compound & case & method & remark & activation energy of the reaction from the adsorbed state, from the local Arrhenius slope at 250 °C [eV] & log10 of the forward rate constant from the adsorbed state (s⁻¹) at 250 °C & base-10 logarithm of the reverse rate coefficient in s⁻¹ at 250 °C & log10 of the fraction of impinging molecules that react at 250 °C \\
\hline
amorphous HfO2 with 6.7 OH per nm² & reaction O-H* + SiH3(nBu) → O-SiH2(nBu)* + H2 (SiH3(nBu) = butylsilane), 1.19 nm² cell, gas at 10 Pa & transition-state theory on ωB97M-V//r2SCAN+rVV10 & r2SCAN+rVV10 missed its lab check on sticking probabilities; a lower path may exist; one patch of a glass that a learned potential made & 1.38 & -2.4 & -8.7 & -11.7 \\